First-principles data

Within DFT (r2SCAN), a Cu interstitial defect (Cu_i) in Ti5Si3 (P63/mcm, no. 193) (remark: not checked against measurements) is found to have an impurity formation energy of Cu with μ_Cu = E_bulk(Cu) of 1.38 eV. Sb_i in CDO (SiCOH), CH3/Si = 2/3 (charge state q = -1, electron chemical potential at midgap, average over the cells' most stable sites) was studied in HSE06 on r2SCAN geometries (remark: not checked against measurements; the glass is a bond-switching model), where its E_sol (ref. free Sb atom) equals 1.59 eV. One Xe atom in amorphous SiCN:H with a hydrogen content of 39 at.% (simulation cell Si36N22C28H54) (most stable site in a single supercell, center 2.69 Å from the nearest unperturbed host atom, shortest guest–host distance d(Xe–H) = 2.78 Å) was studied in rev-vdW-DF2 on r2SCAN+rVV10 geometries (remark: not checked against measurements; the glass is a bond-switching model), where its energy of solution from the gas phase (negative if energetically favourable) equals -0.18 eV. Within rev-vdW-DF2 on r2SCAN+rVV10 geometries, one H2O molecule in amorphous hydrogenated silicon-rich nitride (SiN:H) with 13 atomic percent hydrogen (simulation cell Si52N56H16) (most stable site in a single supercell, center 2.16 Å from the nearest unperturbed host atom, shortest guest–host distance d(H–N) = 1.86 Å) (remark: not checked against measurements; the glass is a bond-switching model; for the intact gas, which may also react with the glass) is found to have an energy of solution from the gas phase (negative if energetically favourable) of -0.64 eV. A H interstitial defect (H_i) in MoP (P-6m2, no. 187) (energetically preferred site, H with 3 neighboring Mo, referenced to H2 gas) was studied in PBEsol on rescaled r2SCAN geometries (remark: not checked against measurements), where its heat of solution without zero-point correction equals 0.39 eV and its energy of solution corrected for zero-point vibrations using r2SCAN frequencies equals 0.46 eV. One NO molecule in a-Si4O5N2 (most stable site in a single supercell, center 2.6 Å from the nearest unperturbed host atom, shortest guest–host distance d(N–O) = 2.75 Å) was studied in r2SCAN on r2SCAN+rVV10 geometries (remark: not checked against measurements; a learned potential made the glass; the search can miss sites where the gas takes an electron or reacts), where its energy of solution from the gas phase (negative if energetically favourable) equals -0.04 eV. Within DFT (r2SCAN), Ag replacing N in tetragonal titanium aluminum nitride (TiAlN2) (#141) (atomically ordered alloy) (remark: not checked against measurements) is found to have a defect formation energy of dissolved Ag, chemical potentials set by bulk Ag and N2 of 11.10 eV. Within RPBE on r2SCAN geometries, W on Ru's site in RuAl (Pm-3m) (remark: not checked against measurements) is found to have a W impurity formation energy, referenced to bulk W and bulk Ru of 1.37 eV. an interstitial Mo atom in fluorinated silicate glass (SiOF) containing 7% F (charge state q = +2, electron chemical potential at midgap, average over the cells' most stable sites) was studied in DFT (r2SCAN) (remark: not checked against measurements; the glass is a bond-switching model), where its solution energy with bulk molybdenum as the reference state equals 5.33 eV and its E_sol (ref. free Mo atom) equals -0.28 eV. Within PBE0-D3(BJ) on r2SCAN+rVV10 geometries, one N2 molecule in a-HfSiO4 (most stable site in a single supercell, center 2.59 Å from the nearest unperturbed host atom, shortest guest–host distance d(N–O) = 2.65 Å) (remark: not checked against measurements; a learned potential made the glass) is found to have an energy of solution from the gas phase (negative if energetically favourable) of 0.01 eV. Within r2SCAN+rVV10 on rescaled r2SCAN geometries, one boron atom captured by a single vacancy in Mo (Im-3m, no. 229) (B coordinated by 13 Mo, vacancy formation energy included, B from B2H6 releasing H2) (remark: not checked against measurements) is found to have a heat of solution without zero-point correction of 2.18 eV and an energy of solution corrected for zero-point vibrations using r2SCAN frequencies of 1.77 eV. Within r2SCAN+rVV10 on rescaled r2SCAN geometries, interstitial S in TiAl (P4/mmm) (most stable site, S next to 4 Ti and 2 Al, S taken from H2S with release of H2) (remark: not checked against measurements; run without spin, though r2SCAN would give the crystal moments) is found to have a heat of solution without zero-point correction of 0.47 eV and an energy of solution corrected for zero-point vibrations using r2SCAN frequencies of 0.40 eV. Co incorporated on the Ta sublattice (Co_Ta) in TaN (P-6m2, no. 187) was studied in DFT (r2SCAN) (remark: not checked against measurements), where its Co impurity formation energy, referenced to bulk Co and bulk Ta equals 3.50 eV. Fe on Al's site in NiAl (Pm-3m) was studied in DFT (r2SCAN) (remark: not checked against measurements), where its Fe impurity formation energy, referenced to bulk Fe and bulk Al equals 1.40 eV. Within PBEsol on r2SCAN geometries, Cu incorporated on the Ir sublattice (Cu_Ir) in IrO2 (P42/mnm, no. 136) (remark: not checked against measurements; a structure wasn't relaxed in its final electronic state) is found to have a Cu impurity formation energy, referenced to bulk Cu and bulk Ir of 0.91 eV. Within r2SCAN+rVV10 on r2SCAN geometries, the Mg interstitial defect in hydrogenated amorphous silicon nitride with excess Si (SiN:H, 13 at.% H) (charge state q = +1, electron chemical potential at midgap, average over the cells' most stable sites) (remark: not checked against measurements; the glass is a bond-switching model; charge or spin leaves the guest in some cells; the glass settled further in some cells; the guest binds to a flaw of the glass in some cells) is found to have a solution energy with bulk magnesium as the reference state of 0.94 eV and an E_sol (ref. free Mg atom) of -0.88 eV. Within PBE0-D3(BJ) on r2SCAN+rVV10 geometries, one N2 molecule in amorphous SiO2 containing one OH for every six silicon atoms (simulated as Si36O75H6) (most stable site in a single supercell, center 3.17 Å from the nearest unperturbed host atom, shortest guest–host distance d(N–O) = 3.05 Å) (remark: not checked against measurements; the glass is a bond-switching model) is found to have an energy of solution from the gas phase (negative if energetically favourable) of -0.29 eV. Within PBEsol on r2SCAN geometries, Au substituting for N in trigonal ditantalum nitride (P-31m) (energetically preferred inequivalent site, rich-limit μ set by the bulk elements or by vacancies forming spontaneously, secondary compounds excluded) (remark: not checked against measurements) is found to have a dissolution energy of Au from bulk Au (Ta-rich) of 5.92 eV and a dissolution energy of Au from bulk Au (N-rich) of 9.09 eV. Within PBE0-D3(BJ) on r2SCAN+rVV10 geometries, one HF molecule in amorphous BN with sp² bonding (most stable site in a single supercell, center 2.67 Å from the nearest unperturbed host atom, shortest guest–host distance d(H–N) = 1.68 Å) (remark: not checked against measurements; the glass is a bond-switching model; for the intact gas, which may also react with the glass) is found to have an energy of solution from the gas phase (negative if energetically favourable) of -0.47 eV. A Co interstitial defect (Co_i) in W2C (P-31m, no. 162) was studied in RPBE on r2SCAN geometries (remark: not checked against measurements), where its impurity formation energy of Co with μ_Co = E_bulk(Co) equals 2.61 eV. Within optB86b-vdW on r2SCAN geometries, a Na interstitial defect (Na_i) in HfN (Fm-3m, no. 225) (remark: not checked against measurements) is found to have an impurity formation energy of Na with μ_Na = E_bulk(Na) of 9.66 eV. Within r2SCAN+rVV10, one Kr atom in hydrogenated amorphous carbon with 36 atomic percent hydrogen (simulated as C96H54) (most stable site in a single supercell, center 2.79 Å from the nearest unperturbed host atom, shortest guest–host distance d(Kr–H) = 2.81 Å) (remark: not checked against measurements; the glass is a bond-switching model) is found to have an energy of solution from the gas phase (negative if energetically favourable) of -0.34 eV and a ZPE correction to the solution energy of 0.01 eV. Within r2SCAN+rVV10 on rescaled r2SCAN geometries, one oxygen atom captured by a single vacancy in Rh (Fm-3m, no. 225) (O coordinated by 3 Rh, vacancy formation energy included, O from H2O releasing H2) (remark: not checked against measurements) is found to have a heat of solution without zero-point correction of 3.85 eV and an energy of solution corrected for zero-point vibrations using r2SCAN frequencies of 3.63 eV. tantalum interstitial in amorphous Ta50C25N25 (relaxed from the largest voids, site-averaged) was studied in PBEsol on r2SCAN geometries (remark: not checked against measurements; a learned potential made the glass; the glass settled further at some sites), where its solution energy with bulk tantalum as the reference state equals -0.66 eV. Interstitial Al in Nb2N (P-31m) was studied in PBEsol on r2SCAN geometries (remark: not checked against measurements; it pushes an atom of N off its site), where its impurity formation energy of Al with μ_Al = E_bulk(Al) equals 5.17 eV. an interstitial Ni atom in amorphous hydrogenated silicon nitride, a-SiN:H, containing 20 at.% H (charge state q = +2, electron chemical potential at midgap, average over the cells' most stable sites) was studied in r2SCAN+rVV10 on r2SCAN geometries (remark: not checked against measurements; the glass is a bond-switching model; the guest binds to a flaw of the glass in some cells), where its solution energy with bulk nickel as the reference state equals 2.95 eV and its E_sol (ref. free Ni atom) equals -1.90 eV. Within r2SCAN+rVV10 on r2SCAN geometries, one extra Al atom in porous carbon-doped silicon oxide (SiCOH) with two methyl groups for each three Si (charge state q = +2, electron chemical potential at midgap, average over the cells' most stable sites) (remark: not checked against measurements; the glass is a bond-switching model) is found to have a solution energy with bulk aluminum as the reference state of 3.57 eV and an E_sol (ref. free Al atom) of -0.16 eV. One Kr atom in phosphosilicate glass with one P to eight Si (modelled as Si32P4O74) (at one cell's lowest site, centred 3.26 Å from the nearest atom of the undisturbed glass, closest contact Kr to O 3.29 Å) was studied in r2SCAN+rVV10 (remark: not checked against measurements; the glass is a bond-switching model), where its energy of solution from the gas phase (negative if energetically favourable) equals -0.33 eV and its ZPE correction to the solution energy equals 0.01 eV. Within DFT (r2SCAN), Ag on N's site in MoN (Pnma) (remark: not checked against measurements; the perfect host can distort, which makes this less sure) is found to have a defect formation energy of dissolved Ag, chemical potentials set by bulk Ag and N2 of 8.04 eV. La incorporated on the Al sublattice (La_Al) in TiAl3 (I4/mmm, no. 139) (most stable of the symmetry-inequivalent sites) was studied in optB86b-vdW on r2SCAN geometries (remark: not checked against measurements), where its La impurity formation energy, referenced to bulk La and bulk Al equals 2.20 eV. ruthenium interstitial in amorphous La2O3 (charge state 0, averaged over the lowest-energy site in each cell) was studied in DD-PBE0 on r2SCAN geometries (remark: not checked against measurements; a learned potential made the glass; the glass settled further in some cells), where its E_sol (ref. free Ru atom) equals -3.29 eV. Within optB86b-vdW on r2SCAN geometries, Li incorporated on the Si sublattice (Li_Si) in NiSi (Pnma, no. 62) (remark: not checked against measurements) is found to have a Li impurity formation energy, referenced to bulk Li and bulk Si of 0.43 eV.